DFT results

1. Si(100)-(2×1), with one H on each dimer atom, etch step (*Si)2(*SiH)SiH + H2O(g) → (*Si)2SiH(OH) + *SiH2 (H2O breaking the Si-Si dimer bond), 1.18 nm² cell: transition-state theory on ωB97M-V//r²SCAN+rVV10 with a CCSD(T) cluster correction (remark: r2SCAN+rVV10 missed its lab check on barriers) log10(rate/s⁻¹) per free site, from the gas at 1 Torr and 25 °C -19.7, log10(rate/s⁻¹) per free site, from the gas at 1 Torr and 250 °C -10.1, log10(rate/s⁻¹) per free site, from the gas at 1 Torr and 600 °C -4.9, base-10 logarithm of the forward rate constant in s⁻¹ at 25 °C, with the adsorbed state as the initial state -13.9, base-10 logarithm of the forward rate constant in s⁻¹ at 250 °C, with the adsorbed state as the initial state -3.0
2. hydroxylated (101) surface of α-cristobalite SiO₂, 4.9 OH nm⁻², all single silanols, reaction O-SiMe2(NMe2)* + NH2 → O-SiMe(NMe2)(CH2)* + NH3 (hydrogen abstraction by a radical; following O-H* + SiMe2(NMe2)2 → O-SiMe2(NMe2)* + HNMe2; the grafted Si is bonded to one O of the surface), 1.63 nm² cell: transition-state theory on ωB97M-V//r²SCAN+rVV10 (remark: not checked against measurements; depends on whether the radical takes a hydrogen bond) log10(rate/s⁻¹) per free site from the gas at 1 Torr, 100 °C -1.7, log10(rate/s⁻¹) per free site from the gas at 1 Torr, 200 °C -0.6, log10(rate/s⁻¹) per free site from the gas at 1 Torr, 300 °C 0.1, log10(rate/s⁻¹) per free site from the gas at 1 Torr, 400 °C 0.6, base-10 logarithm of the rate constant (s⁻¹) at 100 °C, with the adsorbed state as the initial state 5.2, base-10 logarithm of the rate constant (s⁻¹) at 200 °C, with the adsorbed state as the initial state 6.6